First-principles data

PBE+D3(BJ) gives ferrous sulfide [P4/nmm] (-0.8% (001) biaxial strain) a lowest q = 0 optical phonon frequency ν_opt (minus sign if imaginary) of 255.4 1/cm.
DFT (PBEsol) gives cobalt(II) selenide [P6_3/mmc] a lowest q = 0 optical phonon frequency ν_opt (minus sign if imaginary) of 95.83 1/cm.
DFT (PBE) gives ordered Al0.75Ga0.25N [Pm] a lowest q = 0 optical phonon frequency ν_opt (minus sign if imaginary) of 172.3 1/cm.
MACE-MPA-0 (machine-learned potential) predicts that Li4In2GaAs [R-3m] has a lowest q = 0 optical phonon frequency ν_opt (minus sign if imaginary) of 35.57 1/cm.
SevenNet-l3i5 (machine-learned potential) gives Pb2CGe [R3m] a lowest q = 0 optical phonon frequency ν_opt (minus sign if imaginary) of 15.20 1/cm.
PET-OMAD-S (machine-learned potential) gives RuPt [P4/mmm] a lowest q = 0 optical phonon frequency ν_opt (minus sign if imaginary) of 163.5 1/cm.
SevenNet-0 (machine-learned potential) predicts that Al3P2As [P3m1] (+0.75% uniaxial strain along [0001]) has a lowest q = 0 optical phonon frequency ν_opt (minus sign if imaginary) of 84.33 1/cm.
DFT-LDA gives Al3As2Sb [Imm2] (+2.4% axial strain along [100] at fixed cross-section) a lowest q = 0 optical phonon frequency ν_opt (minus sign if imaginary) of 78.37 1/cm.
PET-MAD-S 1.6 (machine-learned potential) predicts that rock-salt ZrN [Fm-3m] (-3% biaxial strain in the (001) plane) has a lowest q = 0 optical phonon frequency ν_opt (minus sign if imaginary) of 452.7 1/cm.
PET-OMAD-S (machine-learned potential) predicts that Ga4Sb3Bi [Amm2] has a lowest q = 0 optical phonon frequency ν_opt (minus sign if imaginary) of 30.27 1/cm.
DFT (PBEsol) gives cubic STO [Pm-3m] (+1.5% [110]/[001] shear strain) (remark: doubtful) a lowest q = 0 optical phonon frequency ν_opt (minus sign if imaginary) of -83.66 1/cm.
GFN1-xTB (tight binding) gives ordered Si0.5Ge0.5 [R-3m] ((0001)-plane biaxial strain: +1%, cell clamped out of plane) a lowest q = 0 optical phonon frequency ν_opt (minus sign if imaginary) of 66.61 1/cm.
DFT (PBE) predicts that niobium phosphide [I4_1md] (under 4 GPa pressure) has a lowest q = 0 optical phonon frequency ν_opt (minus sign if imaginary) of 183.2 1/cm.
SevenNet-l3i5+D3(BJ) (machine-learned potential) predicts that Sc3Y2AlN6 [Cm] has a lowest q = 0 optical phonon frequency ν_opt (minus sign if imaginary) of -62.48 1/cm.
DFT (PBE) gives bismuth(III) oxide [P-3m1] (under 3 GPa pressure) a lowest q = 0 optical phonon frequency ν_opt (minus sign if imaginary) of 64.50 1/cm.
r2SCAN meta-GGA gives ordered Sn0.5Ge0.25Si0.25 [P-4m2] a lowest q = 0 optical phonon frequency ν_opt (minus sign if imaginary) of 62.19 1/cm.